Calculated properties

Calculations on Y diffusing by the vacancy mechanism in molybdenum phosphide [P-6m2] (Mo sublattice, paired with V_Mo, rich limits at the elemental references or the onset of spontaneous vacancy formation, other compounds not considered) with PBEsol on r²SCAN geometries (remark: the same calculation in r2SCAN missed its lab check; a structure wasn't relaxed in its final electronic state; diffusion in real samples may be far faster) yield an activation energy for diffusion including vacancy formation in the molybdenum-rich limit of 6.33 eV and an activation energy for diffusion including vacancy formation in the phosphorus-rich limit of 4.81 eV.

With optB86b-vdW on r²SCAN geometries, we obtain for Ti in solid solution in hafnium [P6_3/mmc] (remark: the same calculation in r2SCAN missed its lab check on differences between solutes) a Q_vac (equilibrium, from the most stable site) of 3.30 eV.